Simulation summary

crystal & symmetry & case & functional & remark & Arrhenius activation energy at 300 °C of the net-transport (not tracer) diffusivity of Rh (along b) [eV] & log10 of the net-transport (not tracer) diffusivity of Rh in cm²/s at 100 °C (along b) & log10 of the net-transport (not tracer) diffusivity of Rh in cm²/s at 300 °C (along b) & log10 of the net-transport (not tracer) diffusivity of Rh in cm²/s at 400 °C (along b) \\
\hline
RhSi & #62 & 0.2 at.% excess Rh & PBEsol + transition-state theory with r2SCAN vibrations & the same calculation in r2SCAN missed its lab check on diffusion in compounds; a lower path may exist & 1.10 & -22.0 & -16.8 & -15.4 \\